compound; space group; case; functional; remark; result
Pb4SnS4Se; Imm2; -; DFT (PBEsol); doubtful: the gap is so narrow that the bands may be crossed or inverted; computed minimum direct energy gap 0.101 eV
HfMnSb2; P-3m1, #164; (10-10) face, 10.3 Å thick; HSE12; doubtful: it includes the strain energy of another functional's geometry; surface energy γ 0.84 J/m²
NbMoS3Se; Pm; sheet, 1 layer; rVV10; -; N(E) within ~0.2 eV of E_F 0.641 states/eV per atom
Cd3STe2; Imm2, #44; Br_S, on 1 of 5 sublattice sites; DFT (PBEsol); -; "computed largest gap near E_F 0.492 eV; computed HOMO-LUMO gap 0.000 eV"
SnAu; Pnma, #62; (110) face, 9.9 Å thick; DFT (PBEsol); -; surface energy γ 0.64 J/m²
famatinite-type Cu3AsSe4; -; -; BEEF-vdW; -; N(E) within ~0.4 eV of E_F 0.380 states/eV per atom
Pt3Ir; P4/nmm, #129; (100) face, 8.2 Å thick; MS-PBEl; doubtful: it includes the strain energy of another functional's geometry; surface energy γ 2.43 J/m²
WTaTi3C5; R3m, #160; V_Ti^0 (site 2 of 3), supercell size: 40 atoms; r²SCAN+rVV10+SOC; -; N(E) within ~0.4 eV of E_F 0.269 states/eV per atom
Eu2H3Cl; P-3m1, #164; I_Cl, on 1 of 4 sublattice sites; DFT (PBEsol); doubtful; volume change per atom 5.192 %
ZnCd5S5Te; P3m1, #156; In_Cd (site 1 of 5), on 1 of 20 sublattice sites; r2SCAN meta-GGA; -; "cell parameter a 4.189 Å; unit-cell edge length c 20.61 Å; average of the 4 shortest interatomic distances from the doping site 2.560 Å; volume change per atom 0.825 %"
WMnBaO6; P312, #149; V_O^0, supercell size: 27 atoms; HSE06 hybrid DFT; -; "computed largest gap near E_F 3.393 eV; computed HOMO-LUMO gap 3.393 eV; total spin magnetic moment of the cell 11 μ_B; maximum local spin moment 3.420 μ_B"
ZnLiFrSe2; I-4m2, #119; -; r2SCAN meta-GGA; -; m_h* (harmonic average over directions) 0.578 mₑ
ordered In0.5Al1.5BAs3; P1, #1; Si_B (site 1 of 2), on 1 of 4 sublattice sites; DFT (PBEsol); doubtful; "total spin magnetic moment of the cell 0.000 μ_B; maximum local spin moment 0.000 μ_B"
RbHgF2Br; P21/m; (010) surface, 4.8 Å film; DFT-LDA; -; VBM depth below vacuum 6.37 eV
Ag2CaLi2As2; R-3m, #166; As_Ag^0, 28-atom cell, chemical potentials of the pure elements; MS-B86bl; doubtful: it includes the strain energy of another functional's geometry; E_form 0.88 eV
AlPd2Sc4; R-3m, #166; (0001) face, 7.3 Å thick; MS-B86bl; -; work function Φ 2.56 eV